Calculated properties

PBEsol on r2SCAN geometries run on NbSi2 (P6222), Bi on Nb's site, rich limits set by the pure elements or spontaneous vacancies, ignoring other compounds (remark: not checked against measurements) finished: dissolution energy of Bi from bulk Bi (Nb-rich) = 6.18 eV, dissolution energy of Bi from bulk Bi (Si-rich) = 4.20 eV
DFT-r2SCAN run on Mo3Si (Pm-3n), Ni on Mo's site, rich limits set by the pure elements or spontaneous vacancies, ignoring other compounds (remark: not checked against measurements) finished: dissolution energy of Ni from bulk Ni (Mo-rich) = 1.34 eV, dissolution energy of Ni from bulk Ni (Si-rich) = 0.90 eV
optB86b-vdW on r2SCAN geometries run on Ti2CN (I41/amd), Pt on C's site, an ordered alloy (remark: not checked against measurements) finished: solution energy of Pt relative to bulk Pt and diamond = 4.84 eV
PBEsol on r2SCAN geometries run on an extra Nb atom in amorphous Ni55W45, relaxed from the largest voids, mean over sites (remark: not checked against measurements; a learned potential made the glass) finished: solution energy relative to bulk Nb = 0.01 eV